Calculated properties

Within r2SCAN molecular dynamics, one impact of a neutral 25 eV Ar atom on initially bare TiN(100), after 5.6 exchanges per nm² of N for O (perpendicular impact aimed 0.1 Å from the highest Ti atom, trajectory 0.10 Å from an Ti lying 0.2 Å below the top and 1.94 Å from an N at the top, slab temperature 0 K, depth increasing into the slab from zero at the host's highest atom, negative above it) (remark: one trajectory, not a mean) is found to have a potential energy gained by the system at time 171 fs of 8.61 eV and a potential energy gained by the system at time 334.9 fs of 6.22 eV.
Within r2SCAN molecular dynamics, the recoil ejection of HfF5 from the surface of reconstructed bare monoclinic HfO$_2$(001) with O then replaced by 2 F at 8.5 per nm² (outward-normal kick to the whole HfF$_5$ group incl. shared ligands, 1 Hf-O, 1 Hf-F and 5 F-Hf bonds to the surface, Hf 1.57 Å below the highest atom, 1.06 nm² cell, 0 K, one trajectory, 9.425 eV recoil) (remark: may be off, as the trajectory didn't conserve energy well) is found to have a potential energy gained by the system at time 23.04 fs of 1.75 eV, a potential energy gained by the system at time 47.04 fs of 2.95 eV, a potential energy gained by the system at time 77.04 fs of 4.29 eV, a potential energy gained by the system at time 112.64 fs of 5.61 eV, a potential energy gained by the system at time 169.64 fs of 5.85 eV and a potential energy gained by the system at time 253.64 fs of 6.56 eV.
The recoil ejection of Ga from the surface of clean In$_{0.5}$Ga$_{0.5}$As(110) surface (one trajectory with 6.373 eV imparted along the outward normal to Ga lying 0.84 Å below the uppermost atom and held to the surface by 3 Ga-As bonds, 1.46 nm² surface cell at 0 K) was studied in r2SCAN molecular dynamics, where its potential energy gained by the system at time 113.87 fs equals 4.21 eV, its potential energy gained by the system at time 139.46 fs equals 4.77 eV, its potential energy gained by the system at time 169.72 fs equals 5.21 eV and its potential energy gained by the system at time 198.54 fs equals 5.40 eV.
Within r2SCAN molecular dynamics, one impact of a neutral 25 eV Ar atom on rearranged form of amorphous Al2O3 with F (incident along the normal, aimed at a point 0.1 Å from the highest atom, which is F, on a line that passes 0.07 Å from F 1.3 Å above the top and 0.98 Å from Al at the top, slab at 0 K, depths below the host's highest atom, negative above it) (remark: one trajectory, not a mean; a learned potential made the glass) is found to have a potential energy gained by the system at time 1.2 fs of -0.01 eV, a potential energy gained by the system at time 7.1 fs of 0.14 eV, a potential energy gained by the system at time 13 fs of 2.05 eV, a potential energy gained by the system at time 20.5 fs of 10.06 eV, a potential energy gained by the system at time 39.8 fs of 8.57 eV and a potential energy gained by the system at time 67 fs of 12.62 eV.
One impact of a neutral 35 eV Ar atom on Cl-modified Si(100) (10.2 Cl nm⁻² added to the bare p(2×2) buckled-dimer reconstruction) (θ$_i$ = 0°, aim point 0.1 Å off the centre of the largest gap between the top atoms, impact parameters 0.29 Å to Cl (1.1 Å below the top) and 0.60 Å to Si (3.0 Å below the top), T = 0 K, depth zero at the host's topmost atom and positive inward) was studied in r2SCAN molecular dynamics (remark: one trajectory, not a mean), where its potential energy gained by the system at time 1 fs equals -0.01 eV, its potential energy gained by the system at time 6 fs equals 0.08 eV, its potential energy gained by the system at time 11 fs equals 1.16 eV, its potential energy gained by the system at time 16.3 fs equals 7.73 eV, its potential energy gained by the system at time 21.5 fs equals 18.14 eV and its potential energy gained by the system at time 24.8 fs equals 15.39 eV.
The recoil ejection of Br from the surface of initially clean Mo(110) with 3.6 Br atoms added per nm² (outward normal impulse on an outermost bromine atom bound to the surface via 3 molybdenum neighbors, recoil energy 4.458 eV, one trajectory in a 0.84 nm² simulation cell at 0 K) was studied in r2SCAN molecular dynamics, where its potential energy gained by the system at time 16.5 fs equals 0.60 eV, its potential energy gained by the system at time 35.34 fs equals 1.55 eV, its potential energy gained by the system at time 53.53 fs equals 2.25 eV, its potential energy gained by the system at time 79.4 fs equals 2.93 eV, its potential energy gained by the system at time 110.61 fs equals 3.35 eV and its potential energy gained by the system at time 140.23 fs equals 3.53 eV.
One impact of a neutral 15 eV Ar atom on p(2×2) buckled-dimer model of the bare Si$_{0.5}$Ge$_{0.5}$(100) surface (perpendicular impact on a slab at 0 K, lateral offsets of 0.80 Å from an uppermost Ge and 1.81 Å from Ge lying 1.5 Å below the top, depth positive below the highest host atom) was studied in r2SCAN molecular dynamics (remark: one trajectory, not a mean), where its potential energy gained by the system at time 51.5 fs equals 2.09 eV, its potential energy gained by the system at time 64.9 fs equals 1.39 eV, its potential energy gained by the system at time 91.4 fs equals 4.79 eV, its potential energy gained by the system at time 123.9 fs equals 8.09 eV, its potential energy gained by the system at time 174.9 fs equals 8.01 eV and its potential energy gained by the system at time 204.9 fs equals 8.19 eV.
One impact of a neutral 50 eV Ar atom on siloxane-terminated bare α-quartz SiO$_2$(0001) (incident along the normal, aimed at a point 0.1 Å from the highest Si atom, on a line that passes 1.57 Å from O at the top and 1.51 Å from O 0.1 Å below the top, slab at 0 K, depths below the host's highest atom, negative above it) was studied in r2SCAN molecular dynamics (remark: one trajectory, not a mean), where its potential energy gained by the system at time 0.8 fs equals -0.03 eV, its potential energy gained by the system at time 5 fs equals 0.12 eV, its potential energy gained by the system at time 9.2 fs equals 1.56 eV, its potential energy gained by the system at time 13.6 fs equals 8.71 eV, its potential energy gained by the system at time 18.9 fs equals 29.92 eV and its potential energy gained by the system at time 20.1 fs equals 28.94 eV.
One impact of a neutral 50 eV Ar atom on bare Ge(100) p(2x2) slab with tilted dimers (normal incidence, aimed 0.1 Å from the topmost Ge atom, impact parameters 0.10 Å to top-layer Ge and 1.87 Å to Ge lying 1.6 Å below the top, slab temperature 0 K, depth measured from the topmost host atom (negative above it)) was studied in r2SCAN molecular dynamics (remark: one trajectory, not a mean), where its potential energy gained by the system at time 0.8 fs equals 0.01 eV, its potential energy gained by the system at time 5 fs equals 0.13 eV, its potential energy gained by the system at time 9.2 fs equals 0.94 eV, its potential energy gained by the system at time 13.5 fs equals 4.52 eV, its potential energy gained by the system at time 18.2 fs equals 25.12 eV and its potential energy gained by the system at time 20.3 fs equals 31.29 eV.
Within r2SCAN molecular dynamics, the recoil ejection of AlCl2 from the surface of initially clean Al(100) with 18.9 Cl atoms added per nm² (one run with AlCl2 recoiling as a unit at an initial 2.353 eV along the outward normal, bound to the surface by 2 Al–Cl bonds, its Al starting 1.30 Å below the uppermost atom, 1.27 nm² supercell at 0 K) (remark: may be off, as the trajectory didn't conserve energy well) is found to have a potential energy gained by the system at time 27.34 fs of 0.49 eV, a potential energy gained by the system at time 58.51 fs of 0.90 eV, a potential energy gained by the system at time 105.25 fs of 1.32 eV, a potential energy gained by the system at time 362.38 fs of 1.48 eV, a potential energy gained by the system at time 557.17 fs of 1.06 eV and a potential energy gained by the system at time 716.89 fs of 0.67 eV.
Within r2SCAN molecular dynamics, the recoil ejection of InF from the surface of a-InGaZnO$_4$ with OH (reconstructed), OH → F at 3.4 nm⁻² (single-trajectory MD, 8.959 eV recoil of the whole InF group along the outward surface normal, 4 In-O and 1 In-F bonds to the surface, In 1.99 Å below the highest atom, 1.16 nm² cell, 0 K) (remark: may be off, as the trajectory didn't conserve energy well; a learned potential made the glass) is found to have a potential energy gained by the system at time 193.3 fs of 6.23 eV, a potential energy gained by the system at time 269.8 fs of 5.98 eV, a potential energy gained by the system at time 335.8 fs of 6.84 eV, a potential energy gained by the system at time 421.3 fs of 6.54 eV and a potential energy gained by the system at time 497.8 fs of 6.42 eV.
One impact of a neutral 25 eV Ne atom on bare Cu(111) (incident along the normal, on a line that passes 0.71 Å from Cu at the top and 1.90 Å from Cu at the top, slab at 0 K, depths below the host's highest atom, negative above it) was studied in r2SCAN molecular dynamics (remark: the pseudopotentials make the closest collision's repulsion too low; one trajectory, not a mean), where its potential energy gained by the system at time 0.8 fs equals -0.01 eV, its potential energy gained by the system at time 5 fs equals 0.02 eV, its potential energy gained by the system at time 9.3 fs equals 0.38 eV, its potential energy gained by the system at time 13.6 fs equals 3.02 eV, its potential energy gained by the system at time 19.9 fs equals 14.74 eV and its potential energy gained by the system at time 28.4 fs equals 7.86 eV.
Within r2SCAN molecular dynamics, one impact of a neutral 25 eV Ne atom on one-layer-thick 2D MoS$_2$ (θ$_{in}$ = 0°, aimed 0.1 Å from the uppermost Mo atom along a line 1.77 Å and 1.80 Å from top S atoms, surface at 0 K, depth below the host's top atom, negative if above) (remark: one trajectory, not a mean) is found to have a potential energy gained by the system at time 32.2 fs of 8.69 eV, a potential energy gained by the system at time 40.3 fs of 9.69 eV, a potential energy gained by the system at time 47.9 fs of 10.74 eV, a potential energy gained by the system at time 55.2 fs of 11.14 eV, a potential energy gained by the system at time 98.4 fs of 11.07 eV and a potential energy gained by the system at time 685.4 fs of 7.53 eV.
One impact of a neutral 15 eV Ar atom on initially clean W(110) carrying 14.2 F per square nanometre (incident along the normal, aimed at a point 0.1 Å from the middle of the widest gap between the top atoms, on a line that passes 1.92 Å from F 1.6 Å above the top and 1.74 Å from F 1.2 Å above the top, slab at 0 K, depths below the host's highest atom, negative above it) was studied in r2SCAN molecular dynamics (remark: one trajectory, not a mean), where its potential energy gained by the system at time 1.3 fs equals -0.03 eV, its potential energy gained by the system at time 8.9 fs equals 0.07 eV, its potential energy gained by the system at time 16.6 fs equals 0.92 eV, its potential energy gained by the system at time 24.4 fs equals 3.41 eV, its potential energy gained by the system at time 35 fs equals 7.03 eV and its potential energy gained by the system at time 41.5 fs equals 10.20 eV.
Within r2SCAN molecular dynamics, the recoil ejection of Sn from the surface of adsorbate-free rutile SnO$_2$(110) (one trajectory with 16.08 eV imparted along the outward normal to Sn lying 1.59 Å below the uppermost atom and held to the surface by 5 Sn-O bonds, 1.29 nm² surface cell at 0 K) is found to have a potential energy gained by the system at time 10.17 fs of 1.36 eV, a potential energy gained by the system at time 21.6 fs of 3.18 eV, a potential energy gained by the system at time 33.82 fs of 4.39 eV, a potential energy gained by the system at time 44.66 fs of 5.17 eV, a potential energy gained by the system at time 58.66 fs of 6.77 eV and a potential energy gained by the system at time 71.81 fs of 8.52 eV.
One impact of a neutral 50 eV Ar atom on β-Si$_3$N$_4$(0001) (clean, reconstructed surface) (incidence angle 30° to the normal, impact parameters 0.99 Å (N, 1.7 Å below the top) and 1.98 Å (Si, 1.9 Å below the top), 0 K, depth zero at the highest host atom, positive inward, negative outward) was studied in r2SCAN molecular dynamics (remark: one trajectory, not a mean), where its potential energy gained by the system at time 0.8 fs equals -0.03 eV, its potential energy gained by the system at time 5 fs equals 0.05 eV, its potential energy gained by the system at time 9.2 fs equals 0.43 eV, its potential energy gained by the system at time 13.4 fs equals 1.89 eV, its potential energy gained by the system at time 17.6 fs equals 6.85 eV and its potential energy gained by the system at time 23.1 fs equals 12.71 eV.